Formula & Space group & System & measured & Method & Photon energy at which the absorption coefficient reaches 10 μm⁻¹ [eV] & Power reflection coefficient at 589 nm [%] & Refractive index at 589 nm & Extinction coefficient at 589 nm & Refractive index at 193 nm & Extinction coefficient at 193 nm \\
\hline
AgRhSe2 & R-3m & - & - & DFT (r2SCAN) & 0.721 & 50.30 & 3.611 & 2.793 & 1.617 & 1.529 \\
MgGe₂S₂Se & I4/mmm & - & - & DFT (r2SCAN) & 1.119 & 49.91 & 4.621 & 2.303 & 1.615 & 1.788 \\
CaMg₂NBi & P4/mmm & - & - & mTASK & 2.072 & 27.68 & 3.138 & 0.484 & 1.565 & 2.154 \\
HgRbTlTe & F4̄3m & - & - & DFT (r2SCAN) & 1.751 & 41.43 & 4.156 & 1.341 & 0.581 & 1.373 \\
cesium hexafluorotitanate & Fm3̄m & - & - & DFT (r2SCAN) & 5.809 & 4.922 & 1.570 & 0.000 & 0.764 & 1.227 \\
Pb6SiO8 & F-43m & - & - & MS1 & 3.218 & 17.91 & 2.468 & 0.000 & 1.440 & 1.511 \\
InKF₂Cl₂ & P4/mmm & - & - & DFT (r2SCAN) & 5.415 & 5.463 & 1.610 & 0.000 & 1.814 & 0.325 \\
ScCuO2 & C2/m & - & - & DFT (r2SCAN) & 2.681 & 19.65 & 2.592 & 0.000 & 2.430 & 1.033 \\
lithium niobate & P4mm & - & LiNbO3 (R3c): refractive index 2.286 (single crystal, n0) & DFT (r2SCAN) & 4.195 & 14.12 & 2.204 & 0.000 & 1.458 & 1.689 \\
Ga₂AgNaO₄ & R3̄m & periodic 2/2 multilayer & - & DFT (PBEsol) & 2.898 & 18.68 & 2.514 & 0.133 & 1.616 & 0.574 \\
KBaSb & P4/nmm & - & - & DFT (r2SCAN) & 2.146 & 29.78 & 3.347 & 0.412 & 0.928 & 1.227 \\
Bi₂Mg₂Sr & I4/mmm & - & - & MN15-L & 1.397 & 48.45 & 4.552 & 2.120 & 0.607 & 1.951 \\
Cs2HgTe2 & I4/mmm & - & - & rMGGAC & 3.381 & 11.52 & 2.027 & 0.000 & 1.646 & 1.146 \\
Li2HgTe2 & I4/mmm & - & - & rMGGAC & 2.947 & 20.89 & 2.678 & 0.109 & 1.530 & 2.099 \\
ZnOsNa₂C₆N₆ & Fm3̄m & - & - & DD-r2SCANH & 7.101 & 6.172 & 1.661 & 0.000 & 2.130 & 0.006 \\
NaCuAl2O4 & R-3m & 2 + 2 superlattice & - & DFT (r2SCAN) & 3.354 & 10.90 & 1.985 & 0.032 & 1.863 & 0.372 \\
SrLiP & P6₃/mmc & using the LiSrAs cell parameters & - & DFT (r2SCAN) & 2.606 & 28.17 & 3.249 & 0.199 & 1.505 & 1.969 \\
rubidium hexafluorotitanate & Fm3̄m & using the Cs₂TiF₆ cell parameters & - & DFT (r2SCAN) & 5.870 & 3.822 & 1.486 & 0.000 & 0.579 & 1.246 \\
ScSeCl & F4̄3m & - & - & GW (G0W0@PBE) & 3.380 & 22.10 & 2.774 & 0.000 & 1.025 & 1.233 \\
Sr₂LiNS & P4/mmm & - & - & DFT (r2SCAN) & 2.587 & 19.91 & 2.603 & 0.140 & 2.072 & 1.171 \\
YBiCu2O4 & P-3m1 & 1 + 1 superlattice & - & DFT (r2SCAN) & 2.605 & 21.04 & 2.694 & 0.035 & 1.859 & 1.247 \\
Cu₂RbSc₃O₆ & C2/m & - & - & DFT (r2SCAN) & 3.564 & 14.56 & 2.234 & 0.000 & 2.078 & 1.134 \\
HgBaF₄ & P4/mmm & - & - & HSE12s & 5.813 & 5.238 & 1.594 & 0.000 & 1.885 & 0.331 \\
silver niobate & P4mm & - & - & M06-SX & 4.702 & 15.45 & 2.295 & 0.000 & 2.839 & 1.187 \\